diamond-cubic Ge [No. 227], substitutional gold dopant, at the measured lattice, charge -2, spin 1/2, about Cs symmetry, nucleus: Ge with 3 Ge at 2.41 to 2.46 Å and 1 Au at 2.42 Å, 3.89 Å from the atom with the most spin, mean of 2 alike | HSE06 hybrid DFT (remark: sensitive to the k-mesh; the isotropic part lacks core polarization) | isotropic ⁷³Ge hyperfine constant: -17.2 MHz | ⁷³Ge anisotropic hf coupling A_aniso (A∥ = A_iso + 2A_aniso): -2.41 MHz